Compound, Space group, System, Theory, Remark, Result
(10-10) surface of GaN with one NH2 group bound to each outermost gallium atom and one hydrogen atom to each outermost nitrogen atom, -, "Hf atom (bonded to 4 Cl, and to 2 N of the surface) of intact adsorbed HfCl4, surface coverage 1.01 nm⁻²", r2SCAN ΔSCF on r2SCAN+rVV10 geometries, "its lab check passed, but had no case like this; its calibration, in a metal, may not carry over; less sure for a transition metal in a compound", binding energy E_b of the hafnium 4f7/2 level with respect to the vacuum level of the surface without adsorbates (calibrated to one measured line) 21.11 eV
glassy Ga2O3, -, "O atom (bonded to 3 Ga; 3.49 Å from the defect) at an O vacancy (charge 0; the missing O was bonded to 3 Ga; nearest metals Ga at 1.4 Å, Ga at 1.8 Å, Ga at 2.2 Å, Ga at 2.8 Å and Ga at 3.0 Å)", r2SCAN, such values missed their lab check; a learned potential made the glass, C_Q (e²qQ/h) of ¹⁷O 5.39 MHz; asymmetry parameter η of the electric field gradient tensor 0.47
clean InAs(110), -, "etch step CH2F2(g) → CH2F (on 1 As) + F (on 1 In) (CH2F2 breaking its C-F bond), 1.57 nm² surface cell", r2SCAN+rVV10, charges from the smooth valence density, net atomic charge of the reacting In in the TS from Bader analysis 0.98 e; net atomic charge of the reacting C in the TS from Bader analysis 0.75 e; net atomic charge of the reacting F in the TS from Bader analysis -0.69 e
(111)-oriented silicon in which every top surface atom carries one H atom, -, "etch step (*Si)3SiH + Br(g) → (*Si)3Si• + HBr(g) (Br• taking H), 1.15 nm² surface cell", HSE06-D3(BJ)//r2SCAN+rVV10 with a CCSD(T) cluster correction, this method missed its lab check on barriers; a barrierless path may exist; semilocal DFT tends to lower or remove radicals' barriers; the saddle may be that of another motion, E_a from the start of the path 0.00 eV
amorphous In-Ga-Zn-O (In:Ga:Zn = 3:1:1), -, "In atom (bonded to 6 O at 2.12 to 2.25 Å) (the higher in coupling of 2 such), pristine structure from quench run 7", r2SCAN with semicore states, "such values missed their lab check, which had only other elements; a learned potential made the glass", C_Q(¹¹⁵In) -114 MHz
theta-aluminum(III) oxide, -, "defect pair of a substitutional Ga impurity at the Al site and interstitial H, charge 0, spin 1/2, on the Al site with 4 O at a mean 1.77 Å, about C1 symmetry, nucleus: Al with 6 O at 1.82 to 2.02 Å, 4.32 Å from the atom with the most spin", HSE06, this charge is never the stable one; the isotropic part lacks core polarization, smallest-magnitude principal value of the ²⁷Al hyperfine tensor 16.5 MHz; intermediate-magnitude principal value of the ²⁷Al hyperfine tensor 16.6 MHz; largest-magnitude principal component of A(²⁷Al) 20.9 MHz
monoclinic HfO2, P21/c, "F on O's site next to Mg on Hf's site, charge 0, spin 1/2, on the O site with 3 Hf at a mean 2.08 Å, about C1 symmetry, nucleus: Hf with 7 O at 2.04 to 2.23 Å, 2.23 Å from the atom with the most spin", r2SCAN on HSE06 geometries, this charge is never the stable one; the isotropic part lacks core polarization, isotropic hyperfine coupling constant of ¹⁷⁷Hf -16.8 MHz; ¹⁷⁷Hf anisotropic hyperfine parameter b (A∥ = a + 2b) -0.48 MHz
alpha-quartz silicon(IV) oxide, No. 154, "defect pair of a substitutional Hf impurity at the Si site and a substitutional Sn impurity at the Si site, charge +1, spin 1/2, about C1 symmetry, nucleus: O with 1 Si at 1.61 Å and 1 Hf at 1.89 Å, 2.54 Å from the atom with the most spin", HSE06, -, isotropic ¹⁷O hyperfine constant A_iso -6.83 MHz; ¹⁷O anisotropic HFCC A_aniso (A∥ = A_iso + 2A_aniso) -7.17 MHz; C_Q(¹⁷O) -2.81 MHz; η_Q 0.38; net spin within the atom's Voronoi cell 0.038 electrons; s-projected spin magnetization within the atom's PAW sphere 0.001 electrons